Calculated properties

1. bare Pd(111), surface Pd atom (bonded to 2 H and 9 Pd, and to Si of the adsorbate; 0.2 Å above the adsorbate-free surface's top heavy atom) beside reacted SiH4 (split into SiH (on Pd) and 3 × H (on Pd)), coverage 0.95 per nm²: RPBE ΔSCF on r²SCAN+rVV10 geometries (remark: its lab check passed, but had no case like this; other products may be lower) Pd 3d5/2 binding energy (referenced to the Fermi level, calibrated to one measured line) 336.11 eV, Pd 3d5/2 binding energy shift relative to the substrate peak 1.02 eV